| compound | symmetry | functional | surface energy [J/m2] |
|---|---|---|---|
| FeRhSb(331) surface | F-43m | r2SCAN | 1.2 |